Calculated properties

[r²SCAN shifted to the HSE06 gap] tetragonal Ra2Mn2OSe2F2 [I4/mmm]: energy at which direct absorption first reaches 1 per micrometre = 3.20 eV, calculated absorption threshold measured from the band-gap energy = 0.59 eV, energy at which direct absorption first reaches 10 per micrometre = 4.03 eV, direct absorption coefficient at 589 nm = 0.00 per μm, maximum theoretical PV efficiency for a 0.5-micrometer-thick absorber (direct absorption only) = 2.3 %
[r²SCAN+rVV10 shifted to the HSE06 gap] triclinic C15H11ClLiN3O4 [P-1]: energy at which direct absorption first reaches 1 per micrometre = 3.67 eV, calculated absorption threshold measured from the band-gap energy = 0.06 eV, energy at which direct absorption first reaches 10 per micrometre = 3.69 eV, direct absorption coefficient at 589 nm = 0.00 per μm, maximum theoretical PV efficiency for a 0.5-micrometer-thick absorber (direct absorption only) = 0.6 %
[r²SCAN+U shifted to the HSE06 gap] triclinic MnFe2(PO4)2·2H2O [P-1]: energy at which direct absorption first reaches 1 per micrometre = 4.74 eV, calculated absorption threshold measured from the band-gap energy = 0.70 eV, energy at which direct absorption first reaches 10 per micrometre = 6.46 eV, direct absorption coefficient at 589 nm = 0.00 per μm, maximum theoretical PV efficiency for a 0.5-micrometer-thick absorber (direct absorption only) = 0.0 %
[r²SCAN+U shifted to the HSE06 gap] triclinic AlVO3 [P-1]: energy at which direct absorption first reaches 1 per micrometre = 3.01 eV, calculated absorption threshold measured from the band-gap energy = 0.11 eV, energy at which direct absorption first reaches 10 per micrometre = 3.21 eV, direct absorption coefficient at 589 nm = 0.00 per μm, maximum theoretical PV efficiency for a 0.5-micrometer-thick absorber (direct absorption only) = 4.2 %
[r²SCAN+U+rVV10 shifted to the HSE06 gap] monoclinic MnGaBrCl4 [C2/m]: energy at which direct absorption first reaches 1 per micrometre = 4.67 eV, calculated absorption threshold measured from the band-gap energy = 0.29 eV, energy at which direct absorption first reaches 10 per micrometre = 5.33 eV, direct absorption coefficient at 589 nm = 0.00 per μm, maximum theoretical PV efficiency for a 0.5-micrometer-thick absorber (direct absorption only) = 0.0 %
[r²SCAN shifted to the HSE06 gap] monoclinic calcium dichromate (CaCr2O7) [P21]: energy at which direct absorption first reaches 1 per micrometre = 3.75 eV, calculated absorption threshold measured from the band-gap energy = 0.03 eV, energy at which direct absorption first reaches 10 per micrometre = 4.21 eV, direct absorption coefficient at 589 nm = 0.00 per μm, maximum theoretical PV efficiency for a 0.5-micrometer-thick absorber (direct absorption only) = 0.4 %
[r²SCAN shifted to the HSE06 gap] tetragonal Cs2BaPu2O7 [I4/mmm]: energy at which direct absorption first reaches 1 per micrometre = 2.97 eV, calculated absorption threshold measured from the band-gap energy = 0.22 eV, energy at which direct absorption first reaches 10 per micrometre = 3.65 eV, direct absorption coefficient at 589 nm = 0.00 per μm, maximum theoretical PV efficiency for a 0.5-micrometer-thick absorber (direct absorption only) = 4.5 %
[r²SCAN shifted to the HSE06 gap] monoclinic DyWO4Cl [C2/m] (remark: 4f levels left out): energy at which direct absorption first reaches 1 per micrometre = 5.15 eV, calculated absorption threshold measured from the band-gap energy = 0.67 eV, energy at which direct absorption first reaches 10 per micrometre = 5.82 eV, direct absorption coefficient at 589 nm = 0.00 per μm, maximum theoretical PV efficiency for a 0.5-micrometer-thick absorber (direct absorption only) = 0.0 %
[r²SCAN+U+rVV10 shifted to the HSE06 gap] trigonal MnSiF6·6H2O [P-3]: energy at which direct absorption first reaches 1 per micrometre = 7.21 eV, calculated absorption threshold measured from the band-gap energy = 1.95 eV, energy at which direct absorption first reaches 10 per micrometre = 9.18 eV, direct absorption coefficient at 589 nm = 0.00 per μm, maximum theoretical PV efficiency for a 0.5-micrometer-thick absorber (direct absorption only) = 0.0 %
[r²SCAN shifted to the HSE06 gap] orthorhombic BaY3F11 [Pmma]: energy at which direct absorption first reaches 1 per micrometre = 8.10 eV, calculated absorption threshold measured from the band-gap energy = 0.36 eV, energy at which direct absorption first reaches 10 per micrometre = 9.53 eV, direct absorption coefficient at 589 nm = 0.00 per μm, maximum theoretical PV efficiency for a 0.5-micrometer-thick absorber (direct absorption only) = 0.0 %
[r²SCAN+rVV10 shifted to the HSE06 gap] K2PbHgI4 [C2/m]: energy at which direct absorption first reaches 1 per micrometre = 3.29 eV, calculated absorption threshold measured from the band-gap energy = 0.23 eV, energy at which direct absorption first reaches 10 per micrometre = 3.94 eV, direct absorption coefficient at 589 nm = 0.00 per μm, maximum theoretical PV efficiency for a 0.5-micrometer-thick absorber (direct absorption only) = 2.5 %
[r²SCAN shifted to the HSE06 gap] rhombohedral Li3YS3 [R-3]: energy at which direct absorption first reaches 1 per micrometre = 4.33 eV, calculated absorption threshold measured from the band-gap energy = 0.35 eV, energy at which direct absorption first reaches 10 per micrometre = 4.59 eV, direct absorption coefficient at 589 nm = 0.00 per μm, maximum theoretical PV efficiency for a 0.5-micrometer-thick absorber (direct absorption only) = 0.0 %